First-principles data

formula & space group & functional & plasma frequency [eV] & rms Fermi velocity [×10⁵ m/s] & resistivity times mean free path [×10⁻¹⁶ Ω m²] & lowest plasma frequency [eV] & highest plasma frequency [eV] & resistivity times mean free path along best axis [×10⁻¹⁶ Ω m²] \\
\hline
BaSr$_2$ & Immm & DFT (r2SCAN) & 1.68 & 2.38 & 44.9 & 1.46 & 1.94 & 35.3 \\